Calculated properties

CdGeN₂ (P3m1), (11-20) facet, 4.9 Å thick film by PBEsol -> ionization energy 5.34 eV
InGa₅P₆ (P3m1), neutral missing phosphorus atom (site 1 of 6), supercell of 36 atoms by PBE (remark: doubtful) -> net spin moment of the cell 0.250 μB, largest spin moment on one atom 0.028 μB
MgHg₄S₅ (I-4m2), (100) facet, 6.2 Å thick film by PBE+D3 (remark: doubtful: it includes the strain energy of another functional's geometry) -> surface energy 0.60 J/m2
PbI2 (P42/mnm), (001) surface, 4.7 Å film by PBE (remark: doubtful: it includes the strain energy of another functional's geometry) -> surface energy 0.07 J/m2
TaWGe₂Si₂ (Amm2), (010) facet, 4.6 Å thick film by MACE-MPA-0 (machine-learned potential) -> surface energy 1.36 J/m2
AlN (Fm-3m), carbon-for-nitrogen substitution, with 12.5% carbon by PBE (remark: doubtful) -> net spin moment of the cell 0.163 μB, largest spin moment on one atom 0.046 μB
Hg₂Zn₃S₅, slab model of the (11-20) surface, ca. 8 Å thick, in the ordered crystal's own setting by PBEsol -> lattice constant a 6.770 Å, lattice constant b 16.42 Å, mean distance to the nearest neighbour 2.331 Å, height between the outermost atoms 6.751 Å
InGa₃B₂P₆ (P3m1), neutral hydrogen interstitial, 36-atom supercell, referenced to the pure elements by LDA (remark: doubtful: it includes the strain energy of another functional's geometry) -> defect formation energy -0.17 eV
ThNi2Ge2 (I4/mmm), Ga substituting for Ge, under +0.75% of biaxial strain in the (001) plane (on the ordered crystal's own axes), 1 in 10 by PET-OMat-S (machine-learned potential) -> substitution energy 0.37 eV
LiI (Fm-3m), (110) facet, 12.8 Å thick film by PBE -> mean distance to the nearest neighbour 2.807 Å, distance between the film's outermost nuclei 10.98 Å, shortest distance between two atoms 2.740 Å
1T-PtSe₂ (P-3m1) by PBE+D3(BJ) -> density of states within about 0.2 eV of the Fermi level 0.237 states/eV per atom
MnCoB₂ (Pmn2₁), (100) facet, 9.0 Å thick film by PBEsol -> work function 5.09 eV
Ge₂SSe (P2₁/m) by r2SCAN+rVV10 -> energy of formation -0.27 eV/atom
zinc-blende GaP (F-43m) by HSE06@PBE -> calculated band gap 2.24 eV; vs experimental value: band gap = 2.24 eV (p-type)
In₂Ga₃Sb₅ (C2), neutral missing indium atom, 30-atom supercell, referenced to the pure elements by PBE -> defect formation energy 2.31 eV
Zr₂N (P4₂/mnm), (001) facet, 4.9 Å thick film by LDA -> work function 3.63 eV
MgNb₂O₅ (Cmcm) by MACE-MPA-0 (machine-learned potential) -> energy of formation -2.61 eV/atom
SnGe₃SSe₃ (Pm), bromine-for-selenium substitution (next to 2 Ge and 1 Sn), sublattice concentration 1/12 by rVV10 -> substitution energy -0.01 eV
B₆N₃As₂P (Cm) by PBEsol -> volume 9.1 Å³/atom
CaMnF₄ (I4/mcm), barium-for-calcium substitution, sublattice concentration 1/4 by PBE -> net spin moment of the cell 20 μB, largest spin moment on one atom 4.109 μB
WVO4 (Cmmm), (010) surface, 6.9 Å film by WC (remark: doubtful: it includes the strain energy of another functional's geometry) -> surface energy 0.91 J/m2
face-centered cubic Zr, (001) facet, 6.7 Å thick film by MS2 -> density of states within about 0.2 eV of the Fermi level 1.926 states/eV per atom
geikielite (MgTiO3) (R-3) by PBEsol -> calculated band gap 3.55 eV; vs experimental value: band gap = 3.7 eV (298 K)
TiTaMo₂ (Imm2), (010) facet, 8.9 Å thick film by PET-OMAD-S (machine-learned potential) -> surface energy 2.63 J/m2